First-principles data

PET-OMat-S (machine-learned potential) gives monoclinic HfZrSi3 [Cc] (-3.6% biaxial strain in the (001) plane) a strain-induced change in total energy of 22.97 meV per atom and an average in-plane normal stress (+ tensile, − compressive) of -5.997 GPa.
PBE+D3(BJ) gives TiSn2S3Se3 [P3m1] (+0.8% biaxial strain in the (0001) plane) a strain-induced change in total energy of 1.057 meV per atom and an average in-plane normal stress (+ tensile, − compressive) of 1.098 GPa.
PET-OMat-S (machine-learned potential) predicts that monoclinic Ge7Si9 [Pm] (-1.2% biaxial strain in the (010) plane) has a strain-induced change in total energy of 3.409 meV per atom and an average in-plane normal stress (+ tensile, − compressive) of -2.099 GPa.
PET-OMAD-S+D3(BJ) (machine-learned potential) predicts that kesterite-type Cu2ZnSnS4 (+3% uniaxial strain along [100]) has a strain-induced change in total energy of 2.256 meV per atom and a tension-positive uniaxial stress of 1.356 GPa.
revPBE+D3 predicts that monoclinic InAlO3 [Cm] (-3% biaxial strain in the (001) plane, other dimensions held) has a strain-induced change in total energy of 14.52 meV per atom and an average in-plane normal stress (+ tensile, − compressive) of -6.822 GPa.
MACE-MPA-0 (machine-learned potential) gives hexagonal TiCo6Ge6 [P6/mmm] (-2% biaxial strain in the (11-20) plane) a strain-induced change in total energy of 12.62 meV per atom and an average in-plane normal stress (+ tensile, − compressive) of -8.008 GPa.
SCAN predicts that a two-dimensional crystal of C (+4.8% uniaxial strain in its plane, at right angles to a shortest lattice vector, other dimensions held) has a strain-induced change in total energy of 62.19 meV per atom and a uniaxial stress (tension positive) of 15.64 N/m.
DFT (PBEsol) predicts that monoclinic In2S2Se [Cc] (-4.5% biaxial strain in the (001) plane) has a strain-induced change in total energy of 43.58 meV per atom and an average in-plane normal stress (+ tensile, − compressive) of -6.755 GPa.